DFT results

CsLaTe2 (P63/mmc), neutral Te interstitial, 32-atom cell, from the pure elements
functional: r2SCAN+D4
defect formation enthalpy ΔHf: 1.16 eV

NbTa6 (R-3), neutral Ta-on-Nb antisite, tantalum-rich, 35 atoms/cell
functional: PET-OMAD-S (machine-learned potential)
defect formation enthalpy ΔHf: -0.01 eV

Sn4Si4C5Ge3 (P1), neutral Si vacancy (site 1 of 4), 32 atoms per supercell, pure elements as reference
functional: GGA-PBEsol
defect formation enthalpy ΔHf: -0.60 eV

Cs4HF3 (Pm-3m), neutral Cs vacancy (next to 6 F), 32 atoms per supercell, pure elements as reference
functional: LDA
remark: doubtful: it includes the strain energy of another functional's geometry
defect formation enthalpy ΔHf: 3.68 eV